Computed values

Task: estimate the r2SCAN+D3(BJ) result for C<sub>9</sub>H<sub>8</sub>BrNO (#2) (remark: without LO-TO splitting).
Answer: ω<sub>max</sub>(Γ) 3220 cm-1

Q: What does PBEsol give for Rh<sub>6</sub>Pt (#12)?
A: The DOS within ~0.2 eV of E<sub>F</sub> is 1.372 states/eV per atom, the polycrystalline shear modulus in the Voigt-Reuss-Hill approximation is 164.5 GPa, the Young's modulus E in the Hill approximation is 416.3 GPa, the Poisson's ratio (Voigt–Reuss–Hill average) is 0.265, the longitudinal wave velocity of the polycrystalline aggregate is 6.053 km s⁻¹ and the speed of sound (shear waves, polycrystal) is 3.421 km s⁻¹.

Task: estimate the PBEsol+D3(BJ) result for Al<sub>3</sub>B<sub>3</sub>N<sub>3</sub>SbP<sub>2</sub> (#157) (+1.5% biaxial strain in the (0001) plane).
Answer: onset of the high-absorption region (α ≥ 10/μm) 2.393 eV, reflectance (589 nm) 30.45 %, index of refraction at 589 nm 3.459, optical constant k at λ = 589 nm 0.112, index of refraction at 193 nm 2.803 and optical constant k at λ = 193 nm 1.982

Measurements on unstrained K2UO4 (K2NiF4 type, I4/mmm) find a = 4.34, c = 13.1 Å.
Task: estimate the r2SCAN result for K2UO4 (I4/mmm) (+1% biaxial strain in the (100) plane).
Answer: unit-cell parameter c 13.33 Å, ρ 4.994 g cm⁻³, average nearest-neighbor distance 2.229 Å, shortest bond length from O to its first coordination sphere 1.928 Å, longest O–X distance (X = first-shell neighbor) 2.192 Å and strain component in the direction normal to (100) -0.324 %